Computed values

Q: What does harmonic transition-state theory on rev-vdW-DF2 give for the dissociation of adsorbed SiBrN(CH3)2 into adsorbed SiN(CH3)2 and adsorbed Br on the Si-terminated (021) surface of C49-TiSi2 (indexed with a < c < b) (remark: this method missed its lab check on barriers)?
A: The base-10 logarithm of the forward reaction rate constant in s⁻¹ at 200 °C is 9.0, the base-10 logarithm of the forward reaction rate constant in s⁻¹ at 300 °C is 9.9, the base-10 logarithm of the forward reaction rate constant in s⁻¹ at 400 °C is 10.5 and the log10 kb (s⁻¹ per site, unit coverages) at 300 °C is 3.5.

Task: estimate the harmonic transition-state theory on RPBE//rev-vdW-DF2 result for the reaction AlH3(N(CH3)3)* → AlH2(N(CH3)3)* + H* on Al/Rh-terminated RhAl(110) precovered with 15.8 Al per nm² (periodic surface cell of 1.01 square nanometres) (remark: the surface itself rearranges; an adsorbed state may be short-lived; the barrier may be too high, as the path starts above the reactants' lowest state; may be too fast, as any rise to the separated fragments isn't counted).
Answer: base-10 logarithm of the forward reaction rate constant in s⁻¹ at 200 °C 7.1, base-10 logarithm of the forward reaction rate constant in s⁻¹ at 300 °C 8.1 and base-10 logarithm of the forward reaction rate constant in s⁻¹ at 400 °C 8.7

Q: What does harmonic transition-state theory on r2SCAN+rVV10//rev-vdW-DF2 give for the decomposition of CH3CH(CH3)OH* into CH3CH(CH2)OH* and H* over Rh(111) with MeCp preadsorbed at 1.9 × 10¹⁴ cm⁻² (periodic surface cell of 1.57 square nanometres) (remark: the same calculation in rev-vdW-DF2 missed its lab check on clean surfaces' barriers; the slab's lower magnetic state isn't used; may be too fast, as any rise to the separated fragments isn't counted)?
A: The base-10 logarithm of the forward reaction rate constant in s⁻¹ at 200 °C is 6.8, the base-10 logarithm of the forward reaction rate constant in s⁻¹ at 300 °C is 7.8 and the base-10 logarithm of the forward reaction rate constant in s⁻¹ at 400 °C is 8.5.

Task: estimate the harmonic transition-state theory on optB88-vdW//rev-vdW-DF2 result for the reaction MoH2Cp2* → MoH2(Cp)* + (Cp)* on Mo(321) precovered with 1.8 (Cp) per nm² (periodic surface cell of 1.67 square nanometres) (remark: the same calculation in rev-vdW-DF2 missed its lab check on clean surfaces' barriers; an adsorbate's ring lies on the surface, and has nearly left its metal; an adsorbed state may be short-lived; it may split as it lands; the barrier may be far too high, as the path may not begin at the reactant's lowest pose; may be too fast, as any rise to the separated fragments isn't counted).
Answer: base-10 logarithm of the forward reaction rate constant in s⁻¹ at 200 °C 7.1, base-10 logarithm of the forward reaction rate constant in s⁻¹ at 300 °C 8.0 and base-10 logarithm of the forward reaction rate constant in s⁻¹ at 400 °C 8.7

Q: What does harmonic transition-state theory on rev-vdW-DF2 give for the surface reaction HCOOH* → HCO* + OH* on the (10-15) facet of Ru precovered with 1.2 1,3-CHD nm⁻² (1.69 nm² cell, chd: 1,3-cyclohexadiene) (remark: this method missed its lab check on clean surfaces' barriers)?
A: The base-10 logarithm of the forward reaction rate constant in s⁻¹ at 200 °C is 8.9, the base-10 logarithm of the forward reaction rate constant in s⁻¹ at 300 °C is 9.7, the base-10 logarithm of the forward reaction rate constant in s⁻¹ at 400 °C is 10.2 and the log10 kb (s⁻¹ per site, unit coverages) at 300 °C is 1.9.

Task: estimate the harmonic transition-state theory on RPBE//rev-vdW-DF2 result for the reaction Hf(NH3)CpCl3* → HfCpCl3* + NH3* on Hf/N-terminated HfN(100) (remark: an adsorbate's ring lies on the surface, and has nearly left its metal; the barrier may be far too high, as the path may not begin at the reactant's lowest pose).
Answer: base-10 logarithm of the forward reaction rate constant in s⁻¹ at 200 °C 5.0, base-10 logarithm of the forward reaction rate constant in s⁻¹ at 300 °C 6.4 and base-10 logarithm of the forward reaction rate constant in s⁻¹ at 400 °C 7.4

Task: estimate the harmonic transition-state theory on RPBE//rev-vdW-DF2 result for CH3CH2C* → CH3CHC* + H* on the Si-terminated Mo5Si3(110) surface.
Answer: base-10 logarithm of the forward reaction rate constant in s⁻¹ at 200 °C 7.5, base-10 logarithm of the forward reaction rate constant in s⁻¹ at 300 °C 8.4, base-10 logarithm of the forward reaction rate constant in s⁻¹ at 400 °C 9.0 and log10 kb (s⁻¹ per site, unit coverages) at 300 °C 8.8

Q: What does harmonic transition-state theory on RPBE//rev-vdW-DF2 give for the reaction Ir(acac)3* → Ir(acac)2* + acac* on Ir(211) precovered with 5.5 CH3 per nm² (1.82 nm² cell, acac: acetylacetonate) (remark: may be too fast, as any rise to the separated fragments isn't counted; the reactant is unbound in this method, so this means little)?
A: The base-10 logarithm of the forward reaction rate constant in s⁻¹ at 200 °C is -17.9, the base-10 logarithm of the forward reaction rate constant in s⁻¹ at 300 °C is -12.5 and the base-10 logarithm of the forward reaction rate constant in s⁻¹ at 400 °C is -8.7.

Task: estimate the harmonic transition-state theory on RPBE//rev-vdW-DF2 result for the reaction Ta(NH3)Cp2* → TaCp2* + NH3* on N-terminated ε-TaN(10-11).
Answer: base-10 logarithm of the forward reaction rate constant in s⁻¹ at 200 °C 10.6, base-10 logarithm of the forward reaction rate constant in s⁻¹ at 300 °C 11.3, base-10 logarithm of the forward reaction rate constant in s⁻¹ at 400 °C 11.8 and log10 kb (s⁻¹ per site, unit coverages) at 300 °C -3.8

Q: What does harmonic transition-state theory on r2SCAN+rVV10//rev-vdW-DF2 give for the reaction Co(tmeda)Cl2* → Co(tmeda)Cl* + Cl* on Si-terminated CoSi2(111) (tmeda: tetramethylethylenediamine) (remark: the same calculation in rev-vdW-DF2 missed its lab check on barriers)?
A: The base-10 logarithm of the forward reaction rate constant in s⁻¹ at 200 °C is 11.9, the base-10 logarithm of the forward reaction rate constant in s⁻¹ at 300 °C is 12.0, the base-10 logarithm of the forward reaction rate constant in s⁻¹ at 400 °C is 12.1, the log10 kb (s⁻¹ per site, unit coverages) at 300 °C is 11.8 and the reactive sticking coefficient at 300 °C (log10) is 0.0.

Task: estimate the harmonic transition-state theory on RPBE//rev-vdW-DF2 result for the elementary reaction Al(CH3)3I(ads) + ZrI3(ads) → Al(CH3)2I(ads) + Zr(CH3)I3(ads) on the Al-terminated (110) surface of ZrAl3 (D0_23) (remark: an adsorbate has partly split; the saddle is only one stage's, and another may be higher; the barrier may be too low, as DFT didn't follow the whole path; DFT didn't follow the whole path).
Answer: log10 of the forward rate coefficient in s⁻¹ per surface site at 200 °C, for unit coverages of the reactants 3.5, log10 of the forward rate coefficient in s⁻¹ per surface site at 300 °C, for unit coverages of the reactants 4.8 and log10 of the forward rate coefficient in s⁻¹ per surface site at 400 °C, for unit coverages of the reactants 5.7

Task: estimate the harmonic transition-state theory on r2SCAN+rVV10//rev-vdW-DF2 result for the reaction Al(Me-amd)(CH3)* → Al(CH3)* + Me-amd* on Al/Cu-terminated θ-CuAl2(101) (Me-amd: N,N'-dimethylacetamidinate) (remark: the same calculation in rev-vdW-DF2 missed its lab check on barriers).
Answer: base-10 logarithm of the forward reaction rate constant in s⁻¹ at 200 °C 5.5, base-10 logarithm of the forward reaction rate constant in s⁻¹ at 300 °C 6.5, base-10 logarithm of the forward reaction rate constant in s⁻¹ at 400 °C 7.2 and log10 kb (s⁻¹ per site, unit coverages) at 300 °C 10.0